DFT results

| formula | symmetry | case | functional | atomic volume [Å^3/atom] |
|---|---|---|---|---|
| Si3GeC4 | Amm2 | at 3 GPa | hybrid DFT (HSE06) | 11 |
| Sr<sub>2</sub>Y<sub>2</sub>O<sub>4</sub>IBr | #99 | - | DFT (r2SCAN) | 22 |
| V7Cu | Im-3m | - | r2SCAN+SOC | 13 |
| Y<sub>2</sub>Sc<sub>6</sub>SbAs<sub>7</sub> | #44 | - | MS-B86bl | 22 |